Within PBE, Ti₅Sb₃ (P6₃/mcm) is found to have a mass density of 6.56 g/cm3, a ΔE vs. competing phases of 26 meV per atom, an E_coh of 4.78 eV/atom and a density of states at the Fermi level of 1.09 per eV per atom.
Na₃B₃O₄(OH)₄ (Cc) was studied in r²SCAN+rVV10, where its mass density equals 2.34 g/cm3, its ΔE vs. competing phases equals 0 meV per atom and its E_coh equals 5.05 eV/atom.
Li₄BN₂H (Immm) (ISPIN = 1) was studied in r2SCAN, where its mass density equals 1.51 g/cm3 and its E_coh equals 3.88 eV/atom.
Within r2SCAN, Ba2Sc2O5 (P4/mmm) is found to have a mass density of 5.23 g/cm3, a ΔE vs. competing phases of 48 meV per atom and an E_coh of 6.32 eV/atom.